amorphous InGaZnO4, O atom (neighbours Zn at 1.89 Å (which has 4 O), Zn at 2.03 Å (4 O), Zn at 2.04 Å (3 O), In at 2.45 Å (6 O); 2.59 Å from the defect) at an O vacancy (charge 0; the missing O was bonded to 1 In and 3 Zn; nearest metals Zn at 1.6 Å, Zn at 1.8 Å, In at 1.9 Å, Zn at 2.5 Å and Ga at 3.3 Å) by HSE06 ΔSCF on r²SCAN geometries (remark: not checked against measurements; a learned potential made the glass) -> core-level O 1s binding-energy shift (relative to its element's mean in the defect-free film) -0.53 eV
amorphous Al₂O₃ film with Mo(110) top and bottom electrodes and 6.2 × 10¹⁴ cm⁻² of extra oxygen, O atom (bonded to 1 Si at 1.64 Å and 2 Al at 1.82 to 1.95 Å; bonded to the added Si; 3.9 Å into the amorphous Al2O3 from the electrode's outer plane) at Si on Al's site (2.9 Å into the amorphous Al2O3 from the electrode's outer plane) in a stack by r²SCAN ΔSCF (remark: atoms' shifts narrowly missed their lab check; one small model of the interface; the stack has a lower, rebuilt form; includes a wider rearrangement of the stack; the shift's zero is unsure by a few tenths of an eV) -> core-level O 1s binding-energy shift (relative to the mean line 3 to 5.5 Å from the metal in the amorphous Al2O3 without the defect) 1.69 eV
amorphous In2O3, O atom (neighbours In at 2.10 Å (which has 5 O), In at 2.17 Å (5 O), In at 2.27 Å (5 O), In at 2.39 Å (6 O); 2.72 Å from the defect) at an O vacancy (charge 0; the missing O was bonded to 4 In; nearest metals In at 2.0 Å, In at 2.0 Å, In at 2.4 Å, In at 2.7 Å and In at 4.0 Å) by r²SCAN ΔSCF (remark: not checked against measurements; a learned potential made the glass; it may ionize in a larger cell) -> core-level O 1s binding-energy shift (relative to its element's mean in the defect-free film) 0.29 eV
uncovered (111) face of CoSi₂ with a terminal silicon–cobalt–silicon trilayer, O atom (in C2CoNO3; bonded to C; one of 2 alike) of reacted Co(CO)3(NO) (split into C2CoNO3 (on Co and Si) and CO (on Co)), adsorbed at a surface density of 0.91 × 10¹⁴ per cm² by r²SCAN ΔSCF on r²SCAN+rVV10 geometries (remark: not checked against measurements; other products may be lower) -> core-level O 1s binding-energy shift (relative to O bonded to C in gaseous Co(CO)3(NO), after adding the adsorbate-free surface's work function) -2.12 eV, initial-state part of the O 1s shift (relative to O bonded to C in gaseous Co(CO)3(NO), after adding the adsorbate-free surface's work function) 0.24 eV, final-state (screening) part of the O 1s shift (relative to O bonded to C in gaseous Co(CO)3(NO), after adding the adsorbate-free surface's work function) -2.36 eV
HfO2/SiO2 on Si(001), added O atom (bonded to 1 H at 0.96 Å and 1 Si at 1.64 Å with an angle of 121°; 0.3 Å into the amorphous SiO2 from the Si/SiO2 interface at the channel's upper face) at a Si dangling bond (backed by two Si and one O) with added OH (charge 0; 0.2 Å into the amorphous SiO2 from the Si/SiO2 interface at the channel's upper face) in a stack by HSE06 ΔSCF (remark: atoms' shifts narrowly missed their lab check; one small model of the interface) -> core-level O 1s binding-energy shift (relative to the mean line inside the amorphous SiO2 on the channel's upper face without the defect) -0.57 eV
surface-hydroxylated (0001) α-Al₂O₃ (areal density of bridging OH = 15.3 nm⁻²), O atom (in a molecule with no bond to the surface; bonded to C; accepting 2 H bonds from O) of intact adsorbed acetic acid, adsorbed at a surface density of 0.73 × 10¹⁴ per cm² by PBEsol ΔSCF on r²SCAN+rVV10 geometries (remark: not checked against measurements) -> core-level O 1s binding-energy shift (relative to O bonded to C in gaseous AcOH) -1.57 eV
0.25 ML O(hcp)/Ru(0001)-(2×2), O atom (bonded to C, and to 2 Ru of the surface; accepting an H bond from O) of intact adsorbed hexafluoroacetylacetone (enol), adsorbed at a surface density of 0.99 × 10¹⁴ per cm² by RPBE ΔSCF on r²SCAN+rVV10 geometries (remark: not checked against measurements) -> core-level O 1s binding-energy shift (relative to O bonded to C in gaseous Hhfac, after adding the adsorbate-free surface's work function) -2.80 eV
HfO₂/SiO₂/Si₀.₇₅Ge₀.₂₅(001) (channel strained to Si), O atom (bonded to 1 Si at 1.61 Å and 1 Sb at 1.96 Å with an angle of 151°; bonded to the added Sb; 0.1 Å into the amorphous SiO2 from the Si0.75Ge0.25/SiO2 interface at the channel's lower face) at a Si dangling bond (backed by two Ge and one O) with Sb in place of the Si (charge 0; at the Si0.75Ge0.25/SiO2 interface at the channel's lower face) in a stack by PBEsol ΔSCF on HSE06 geometries (remark: atoms' shifts narrowly missed their lab check; one small model of the interface; the alloy is an ordered stand-in) -> core-level O 1s binding-energy shift (relative to the mean line inside the amorphous SiO2 on the channel's upper face without the defect) -1.93 eV, initial-state part of the O 1s shift (relative to the mean line inside the amorphous SiO2 on the channel's upper face without the defect) -0.52 eV, final-state (screening) part of the O 1s shift (relative to the mean line inside the amorphous SiO2 on the channel's upper face without the defect) -1.41 eV
amorphous HfO₂/amorphous SiO₂ heterostructure, O atom (bonded to 3 Hf at 2.02 to 2.11 Å; 2.3 Å from the defect's centre; 1.2 Å into the amorphous HfO2 from the interface) at interstitial H (charge -1; 3.0 Å into the amorphous HfO2 from the interface) in a stack by r²SCAN ΔSCF on HSE06 geometries (remark: atoms' shifts narrowly missed their lab check; one small model of the interface) -> core-level O 1s binding-energy shift (relative to the mean line inside the amorphous HfO2 without the defect) 0.00 eV
4H-CSi, boron incorporated on the silicon sublattice next to oxygen incorporated on the carbon sublattice (B_{Si}–O_{C}), 4H polytype, charge +1, on the Si site with 4 C at 1.88 to 1.89 Å and the C site with 4 Si at 1.88 to 1.90 Å, atom: O with 3 Si at 1.84 to 1.85 Å, part of the defect by HSE06 ΔSCF on r²SCAN geometries (remark: such values missed their lab check) -> core-level O 1s binding-energy shift (relative to O on C's site at charge +2) -0.72 eV
amorphous InGaZnO_x (In/Ga/Zn molar ratio 2/1/1), O atom (neighbours Ga at 1.85 Å (which has 4 O), In at 2.14 Å (5 O), In at 2.16 Å (4 O), In at 2.62 Å (6 O); 2.67 Å from the defect) at interstitial H (charge -1; as H on metal; nearest metals In at 1.9 Å, In at 1.9 Å, In at 2.9 Å, Zn at 3.3 Å and Ga at 3.4 Å) by HSE06 ΔSCF on r²SCAN geometries (remark: not checked against measurements; a learned potential made the glass; usually not the lowest form at this charge; without the cell's charged background, about 0.2 eV higher per unit of positive charge) -> core-level O 1s binding-energy shift (relative to its element's mean in the defect-free film) 0.07 eV
TiN(111) with a complete O monolayer at the would-be N positions and 1/3 ML of H bound to O, O atom (bonded to H, and to Ti of the surface) of intact adsorbed OH, adsorbed at a surface density of 1.08 × 10¹⁴ per cm² by PBEsol ΔSCF on r²SCAN+rVV10 geometries (remark: not checked against measurements; an idealized termination; at best metastable, as a reacted form is lower; a bond of the surface opens) -> core-level O 1s binding-energy shift (relative to O bonded to 2 H in gaseous H2O, after adding the adsorbate-free surface's work function) -4.01 eV
amorphous In-Zn oxide (In:Zn = 1:2), O atom (neighbours Zn at 2.09 Å (which has 4 O), In at 2.10 Å (5 O), In at 2.12 Å (6 O), Zn at 2.16 Å (4 O); 2.45 Å from the defect) at an O vacancy holding one H (charge -1; as H on metal; the missing O was bonded to 1 In and 2 Zn; nearest metals Zn at 1.8 Å, Zn at 2.0 Å, In at 2.2 Å, In at 3.2 Å and Zn at 3.3 Å) by r²SCAN ΔSCF (remark: not checked against measurements; a learned potential made the glass; it may ionize in a larger cell; metals trap two of the electrons, and in HSE06 such forms are almost never as stable as charge +1; without the cell's charged background, about 0.2 eV higher per unit of positive charge) -> core-level O 1s binding-energy shift (relative to its element's mean in the defect-free film) 0.29 eV
wurtzite OZn, selenium incorporated on the oxygen sublattice (Se_{O}), charge 0, atom: O with 4 Zn at 1.98 to 1.99 Å, 5.2 Å from the defect by r²SCAN ΔSCF (remark: such values missed their lab check) -> core-level O 1s binding-energy shift (relative to the perfect crystal) 0.03 eV, initial-state part of the O 1s shift (relative to the perfect crystal) 0.08 eV, final-state (screening) part of the O 1s shift (relative to the perfect crystal) -0.05 eV
amorphous InGaZnO_x (In/Ga/Zn molar ratio 4/2/3), O atom (of a hydroxyl; neighbours In at 2.11 Å (which has 6 O), In at 2.24 Å (6 O); H at 0.983 Å; 0.98 Å from the defect) at interstitial H (charge -1; as a hydroxyl; nearest metals In at 2.4 Å, In at 2.5 Å, Ga at 2.9 Å, Ga at 2.9 Å and In at 3.1 Å) by LAK ΔSCF on r²SCAN geometries (remark: a learned potential made the glass; it may ionize in a larger cell; metals trap two of the electrons, and in HSE06 such forms are almost never as stable as charge +1; includes a lasting rearrangement of the glass; without the cell's charged background, about 0.2 eV higher per unit of positive charge) -> core-level O 1s binding-energy shift (relative to its element's mean in the defect-free film) 0.75 eV
baddeleyite-type HfO₂, carbon incorporated on the oxygen sublattice next to a hydrogen interstitial defect (C_{O}–Hᵢ), charge +3, on the O site with 3 Hf at 2.04 to 2.14 Å, atom: O with 1 C at 1.46 Å and 3 Hf at 2.20 to 2.32 Å, 1.5 Å from the defect by PBEsol ΔSCF on r²SCAN geometries (remark: such values missed their lab check) -> core-level O 1s binding-energy shift (relative to the same site in the perfect crystal) 2.50 eV, core-level O 1s binding-energy shift (relative to the mean over O's sites in the perfect crystal) 2.73 eV